Computed values

The (11-20) surface of trigonal GeSiCSn [P3m1, #156] (film thickness 5.6 Å) was studied in DFT-PBE, where its work function equals 5.00 eV.

Within DFT-PBEsol, the (110) surface of β-brass (CuZn) [Pm-3m] (10.5 Å film) is found to have a work function of 4.82 eV.

Within r2SCAN+D3(BJ)-ATM, the (010) surface of monoclinic InGaSb2 [Cm, #8] (film thickness 8.6 Å) is found to have a work function of 4.39 eV.

The (11-20) surface of trigonal Nb2CN [P3m1, #156] (film thickness 9.8 Å) was studied in PW91, where its work function equals 3.85 eV.